First-principles data

Sn in Pm-3m
functional: SCAN
density of states within about 0.4 eV of the Fermi level: 0.532 states/eV per atom
highest zone-centre vibration of the computed cell: 116.5 cm⁻¹

rhombohedral nickel subsulphide, (0001)-plane biaxial strain: -1.5%
functional: PBE
strain normal to the (0001) plane: 1.125 %

Sb2WO6 in Aea2, (001)-plane biaxial strain: -1%
functional: MACE-MPA-0+D3(BJ) (machine-learned potential)
remark: doubtful: it relaxed to a cell whose proportions differ from the given one's by over 8%
energy relative to the unstrained cell: 1.541 meV/atom
mean in-plane stress, positive in tension: -1.801 GPa

ScInGa2Al2N6 in Cm, (100)-plane biaxial strain: -0.5%
functional: r²SCAN
volume: 12.2 Å³ per atom

Ag3Bi2SbS6 in P-3m1
functional: PBE
volume: 22.2 Å³ per atom

CdSn2O5 in Cmcm, (001)-plane biaxial strain: -4.5%
functional: PET-OMat-S (machine-learned potential)
volume: 14.0 Å³ per atom

VWN2 in P-6m2
functional: rSCAN
density of states within about 0.4 eV of the Fermi level: 0.347 states/eV per atom

Ge2HfTiO6 in Amm2
functional: PBEsol
volume: 12.9 Å³ per atom

GaAlB2N4 in P3m1
functional: revPBE+D3(BJ)
formation energy: -0.22 eV per atom

14H-carborundum
functional: PBE
remark: doubtful: it includes the strain energy of another functional's geometry
formation energy: -0.27 eV per atom
lab value: SiC (β, cubic, F-43m): formation enthalpy = -65.3 kJ/mol (298 K)

TiMoCo2Al4 in Pmm2
functional: WC
density of states within about 0.2 eV of the Fermi level: 0.902 states/eV per atom
spin polarisation near the Fermi level: -12.67 %
largest spin moment on one atom: 1.023 μB

Ga3AlN4 in P3m1, uniaxial strain ε = +2% along [0001]
functional: PBE
energy relative to the unstrained cell: 4.634 meV/atom
uniaxial stress, positive in tension: 6.591 GPa

TaTi3Si2Ge2 in Pmmm
functional: PBE
formation energy: -0.39 eV per atom

ScAlN2 in C2/m, +3% [010]/[100] shear strain
functional: LDA
calculated smallest direct gap: 1.610 eV

GaSc3N4 in Pmm2
functional: LDA
calculated band gap: 0.98 eV

HfTiN2 in P4/mmm, external pressure of 10 GPa
functional: PBEsol
volume: 10.1 Å³ per atom

Li2HgSi2O6 in R-3
functional: LDA
remark: doubtful: it relaxed to a cell whose proportions differ from the given one's by over 8%
volume: 11.1 Å³ per atom

CrNbCN in R3m
functional: PBE
remark: doubtful
density of states within about 0.2 eV of the Fermi level: 0.306 states/eV per atom
mean Fermi velocity: 4.010 10⁵ m/s
spin polarisation near the Fermi level: -25.61 %

Ti2Pt2GeSi in R3m, -1% biaxial strain in the (11-20) plane
functional: optB88-vdW
remark: doubtful
mean electron effective mass: 0.53 electron masses

Cd4N6ICl in C2
functional: PBE
density of states within about 0.4 eV of the Fermi level: 0.162 states/eV per atom

V2Te3 in R-3, on the lattice of Cr2Te3
functional: PBE
mean distance to the nearest neighbour: 2.761 Å
mean distance from the V site to its 6 nearest neighbours: 2.769 Å

Pt6GeSi2 in P-6, uniaxial strain ε = +1% along [0001]
functional: r²SCAN
mean transverse strain: -0.369 %

Cs4SnWCl12 in P4/mmm
functional: PET-MAD-S 1.6 (machine-learned potential)
shear modulus (Hill average): 6.79 GPa
Young's modulus (Hill average): 16.98 GPa
elastic constant C11: 21.83 GPa
elastic constant C12: 4.34 GPa
elastic constant C13: 8.35 GPa
elastic constant C33: 16.40 GPa

Fe2CoNi in P2/m, uniaxial strain ε = +1% along [010]
functional: EAM (force field)
energy relative to the unstrained cell: 0.471 meV/atom
uniaxial stress, positive in tension: 1.370 GPa

ZnSnS2 in P4/nmm, external pressure of 2 GPa
functional: rev-vdW-DF2
density of states within about 0.2 eV of the Fermi level: 0.245 states/eV per atom

rutile germanium oxide in P4_2/mnm
functional: HSE06@PBE
calculated smallest direct gap: 2.961 eV
lab value: band gap = 4.68 eV (rutile)

HgZnSe2 in P3m1, -2% uniaxial strain along [0001]
functional: PBEsol
lattice constant a: 4.172 Å
lattice constant c: 6.739 Å
density: 6.929 g/cm³
mean distance to the nearest neighbour: 2.493 Å
shortest distance from Se to its first shell of neighbours: 2.428 Å
longest distance from Se to its first shell of neighbours: 2.618 Å

LaYSc2O6 in P-3m1, (0001)-plane biaxial strain: -1%
functional: MACE-MPA-0 (machine-learned potential)
volume: 14.4 Å³ per atom

CaPd2P2 in I4/mmm, (001)-plane biaxial strain: +3%
functional: PBEsol
volume: 16.8 Å³ per atom

HfSnS2Se2 in P2/m, +1% biaxial strain in (100), no Poisson relaxation
functional: RPBE
remark: doubtful: it includes the strain energy of another functional's geometry
energy relative to the unstrained cell: -8.398 meV/atom

In2GaAlO6 in P-6m2, -1.5% biaxial strain in the (0001) plane
functional: GW (G0W0@PBE)
calculated smallest direct gap: 3.965 eV

TiVO4 in Cmmm
functional: PBEsol
formation energy: -2.76 eV per atom